crystal, symmetry, system, method, substitution energy [eV]
KAlTe2, "I4/mcm, No. 140", "Si dopant on an Al site (Si_{Al}), under -2% of biaxial strain in the (001) plane, 1 in 8", PET-OMAD-S (machine-learned potential), 1.44